Simulation summary

According to DFT-r2SCAN, Cuᵢ⁰ in orthorhombic Ba₂TiSnO₆ [Amm2, No. 38] (30-atom supercell, elemental reference states) has an E_form of 4.96 eV.

At the DFT-PBEsol level, the monoclinic Rh₃Pt₇(100) surface [C2/m, No. 12] (13.7 Å slab) shows a work function of 4.98 eV.